Computed values

## free-standing ZrO$_2$ slab (parent phase: tetragonal P42/nmc, orientation: (001), cation layers: 6), indices based on a 3.6 × 3.6 × 5.2 Å unit cell, +3% in-plane biaxial strain, no adsorbates, symmetry imposed
r2SCAN+rVV10 results
remark: not checked against measurements; keeps its phase only while its symmetry is held
mean cation Bader charge Q$_B$ in cation layer 1 from the surface, averaged over the upper and lower faces: 2.61 e
mean cation Bader charge Q$_B$ in cation layer 2 from the surface, averaged over the upper and lower faces: 2.67 e
mean cation Bader charge Q$_B$ in cation layer 3 from the surface, averaged over the upper and lower faces: 2.68 e

## M-phase (P21/c) HfO$_2$ (110) film with 3 layers of metal ions and vacuum on both sides, adsorbate-free
r2SCAN+rVV10 results
remark: not checked against measurements; it may have no barrier to the lower form; only metastable
average Bader charge per cation in cation layer 1 from the higher-E$_{vac}$ surface: 2.58 e
average Bader charge per cation in cation layer 2 from the higher-E$_{vac}$ surface: 2.63 e
average Bader charge per cation in cation layer 3 from the higher-E$_{vac}$ surface: 2.57 e

## vacuum-separated Hf$_{0.5}$Zr$_{0.5}$O$_2$ (010) slab containing 2 cation planes and constructed from the non-centrosymmetric orthorhombic structure (space group Pca2_1), both faces modified, each with 2 × (2 F replacing one O) per 27 Å² cell, Hf and Zr occupying alternate planes, polar along c
r2SCAN+rVV10 results
remark: not checked against measurements; it may have no barrier to the lower form; only metastable
mean cation Bader charge Q$_B$ in cation layer 1 from the surface, averaged over the upper and lower faces: 2.74 e